DFT results

When Ag2 Cs2 Se1 Te1 (P-6m2, hexagonal) is calculated with r2SCAN, the calculated lowest direct band-gap energy E_dir is 0.367 eV.
We ran TASK on MgSiPAs (I212121) and found that its electron band mass is 0.34 m₀.